| Compound | Space group | System | Functional | Shear modulus [GPa] | Young's modulus [GPa] |
|---|---|---|---|---|---|
| Zr2VBi | I4/mcm, No. 140 | - | DFT-r2SCAN | 46 | 117 |
| HoVO4 | I41/amd | - | DFT-r2SCAN | 56 | 149 |
| anti-PbCl2-type Cs2Se | - | - | DFT-r2SCAN | 5 | 14 |
| PbMgCd4O2(OH)6F4 | Pm, No. 6 | - | r2SCAN+rVV10 | 35 | 95 |
| CaMg6V5O12 | Cm, No. 8 | - | r2SCAN+U | 116 | 282 |
| Ag4Fe2Mo3O14 | R3m, No. 160 | - | r2SCAN+U | 15 | 43 |
| Mn2RhSi | I-4m2, No. 119 | - | DFT-r2SCAN | 62 | 164 |
| Co2TiIn | P6_3/mmc, No. 194 | - | DFT-r2SCAN | 75 | 192 |
| CaCuSn | P6_3/mmc, No. 194 | - | DFT-r2SCAN | 28 | 71 |
| V3B4 | Immm, No. 71 | - | DFT-r2SCAN | 249 | 583 |
| Li2HgSnSe4 | Pmn2_1, No. 31 | - | r2SCAN+rVV10 | 13 | 34 |
| CaCuCoF7 | Imma, No. 74 | - | r2SCAN+U | 37 | 94 |
| Th4AuAs3 | Pm-3m, No. 221 | - | r2SCAN+rVV10 | 51 | 132 |
| TiCr2GaC2 | P6_3/mmc, No. 194 | - | DFT-r2SCAN | 117 | 287 |
| Mo5O14Cl2 | P2_1, No. 4 | - | r2SCAN+rVV10 | 27 | 59 |
| CaYTi2O6 | Pc | - | r2SCAN+U | 90 | 232 |
| ZnScGaZrN4 | P3m1, No. 156 | - | DFT-r2SCAN | 114 | 287 |
| Ba3Zn3Sc2S9 | C2/c, No. 15 | nonmagnetic calculation | DFT-r2SCAN | 26.4 | 66.3 |
| Fe2(SO4)2(OH)2·7H2O | P1 | - | r2SCAN+U+rVV10 | 17 | 43 |
| LaMn2P2 | I4/mmm, No. 139 | - | DFT-r2SCAN | 40 | 102 |
| SrV2O5 | C2/c, No. 15 | - | r2SCAN+U | 38 | 101 |
| CoBO3 | R-3c, No. 167 | - | DFT-r2SCAN | 162 | 397 |
| Ho3Ta5Os8 | Pm-3m, No. 221 | - | DFT-r2SCAN | 98.8 | 260 |
| MgW2O6 | Pbcn, No. 60 | - | r2SCAN+U | 82 | 213 |